First-principles data

compound	symmetry	case	functional	remark	result	expt.
Mg4SSe3	Amm2	+3.6% biaxial strain in the (001) plane	HSE06	-	calculated minimum direct band gap 3.418 eV; mh* (harmonic average over directions) 0.603 m_0; energy difference ΔE with respect to the unstrained lattice 8.913 meV/atom; mean in-plane stress σ∥ (positive = tensile) 1.508 GPa	-
NiAs-type aluminum monophosphide	-	-2.25% biaxial strain in the (11-20) plane, other dimensions held	PET-OMAD-S (machine-learned potential)	-	energy difference ΔE with respect to the unstrained lattice 13.31 meV/atom; mean in-plane stress σ∥ (positive = tensile) -6.210 GPa	-
In3Y4BN8	P3m1	at 2.5 GPa	LAK	-	effective mass of electrons 0.15 m_0	-
Cu2HgAl2S5	Cc	-	PBEsol	-	density 4.633 g/cm³; average nearest-neighbor distance ⟨dNN⟩ 2.267 Å; unit-cell parameter a 6.532 Å; unit-cell parameter b 19.16 Å; unit-cell parameter c 6.606 Å; lattice parameter β (conventional cell) 110.0 deg	-
Hf3Ti3CoSeS	P-6	-0.8% biaxial strain in the (0001) plane	PBEsol	-	calculated VBM–CBM gap 0.00 eV	-
Rb4HfSe4	I-42m	+1.5% biaxial strain in the (001) plane	HSE06	-	unit-cell parameter a 8.236 Å; density 2.962 g/cm³; average nearest-neighbor distance ⟨dNN⟩ 2.894 Å; d_min(Hf–first shell) 2.521 Å; distance from hafnium to the furthest atom in its first coordination sphere 2.521 Å; relative change in the (001) interplanar spacing -0.680 %	-
GeIn2S4	I-4m2	-	PBEsol	-	atomic volume 21.0 A^3/atom	-
cubic BaFeO3	Pm-3m	-1.2% uniaxial strain along [001]	r2SCAN	-	density 6.569 g/cm³; average nearest-neighbor distance ⟨dNN⟩ 2.125 Å; d_min(O–first shell) 1.947 Å; distance from oxygen to the furthest atom in its first coordination sphere 1.978 Å; average strain perpendicular to the loading direction 0.399 %	unstrained BaFeO3 (perovskite type): density = 6.303 g/cm³ (X-ray cell volume)
Mg2SnHg2Se5	R3m	-	HSE06	-	calculated VBM–CBM gap 0.00 eV	-
Sn3Se2Te	P-3m1	-	r2SCAN+rVV10	-	calculated VBM–CBM gap 0.00 eV	-
AgRhGeS4	Imma	-	LC-ωPBE	-	calculated minimum direct band gap 5.958 eV; 50th-percentile optical transition energy 9.657 eV	-
Cu3AsS3Se	Ama2	-	SCAN	-	average DOS within approximately ±0.4 eV of the Fermi level 0.233 states/eV per atom	-
Li3VO4 (trilithium vanadate)	P2/c	-2% uniaxial strain along [010]	HSE06	-	distance from vanadium to the furthest atom in its first coordination sphere 1.851 Å; average strain perpendicular to the loading direction 0.339 %	-
Mg3S2Se	P63mc	-	PET-OMat-S (machine-learned potential)	-	atomic volume 24.3 A^3/atom	-
MoNiCuAl	P4mm	+2% biaxial strain in the (100) plane	AM05	-	average DOS within approximately ±0.2 eV of the Fermi level 0.519 states/eV per atom; mean Fermi velocity ⟨vF⟩ 4.723 10⁵ m/s; energy difference ΔE with respect to the unstrained lattice 8.964 meV/atom; mean in-plane stress σ∥ (positive = tensile) 5.684 GPa	-
C26H12Cl4GaTe14	P21/m	-	HSE06+D3(BJ)	doubtful: it includes the strain energy of another functional's geometry	enthalpy of formation 0.29 eV per atom	-